DFT results

We ran one-shot HSE06 on r2SCAN+rVV10 orbitals and geometries on a vacuum-separated HfO<sub>2</sub> (-101) slab containing 8 cation layers and constructed from the monoclinic structure (space group P21/c) (each surface carrying 1 added NH<sub>3</sub> per 35 Å²) (remark: not checked against measurements; sensitive to the arrangement of H) and found that its IP − IP_bare (each from the bulk valence band edge and averaged over both faces) is -1.05 eV.